First-principles data

HgZnSiSe2S2 (C2, #5), SL with (m, n) = (1, 1) by PBEsol → density ρ 5.370 g/cm³, avg. NN distance rNN 2.287 Å, cell parameter a 7.447 Å, b 11.34 Å, cell length c 5.296 Å, cell angle beta (conventional cell) 134.4 °
Ti2Cr2CN3 (Cmmm), 1 + 1 superlattice by PBEsol → density ρ 5.917 g/cm³, avg. NN distance rNN 2.009 Å, cell parameter a 5.837 Å, b 8.333 Å, cell length c 2.928 Å, mean separation ⟨d⟩ between titanium and its 6 closest neighbors 2.073 Å
Li2CuAgF4 (P-6m2, #187), SL with (m, n) = (1, 1) by PBEsol → density ρ 5.400 g/cm³, avg. NN distance rNN 2.085 Å, cell parameter a 2.887 Å, cell length c 11.13 Å, mean separation ⟨d⟩ between silver and its 6 closest neighbors 2.486 Å, mean separation ⟨d⟩ between copper and its 6 closest neighbors 2.238 Å
BaSrZnMoO6 (F-43m), 1 + 1 superlattice by LDA → density ρ 6.471 g/cm³, avg. NN distance rNN 2.096 Å, cell parameter a 7.911 Å, mean separation ⟨d⟩ between strontium and its 12 closest neighbors 2.798 Å, mean separation ⟨d⟩ between barium and its 12 closest neighbors 2.798 Å